Calculations on YOs3B2 in P6/mmm, hexagonal with DFT-PBEsol yield a DOS within ~0.2 eV of EF of 0.528 states/eV per atom, a G_Hill of 134.2 GPa, a Young's modulus E in the Hill approximation of 346.4 GPa, a second-order elastic constant C11 of 435.2 GPa, a second-order elastic constant C12 of 213.6 GPa and a second-order elastic constant C13 of 182.0 GPa.